Calculations on a neutral F vacancy (next to 1 Zn) in Rb2CaZnF6 (space group P4/mmm) (30-atom cell) with DFT-PBEsol yield a maximum host-atom displacement of 0.172 Å.

With DFT-r2SCAN, we obtain for a neutral native tantalum interstitial in alpha-Ta (32 atoms per supercell) a maximum host-atom displacement of 0.596 Å.

With DFT-r2SCAN, we obtain for a neutral Li interstitial in Ba2LaTaO6 (space group R-3) (30-atom cell) a maximum host-atom displacement of 0.530 Å.

With DFT-PBEsol, we obtain for a neutral native zirconium interstitial in TlCuZrN₂ (space group P4̄m2, No. 115) (40 atoms per supercell) a maximum host-atom displacement of 0.818 Å.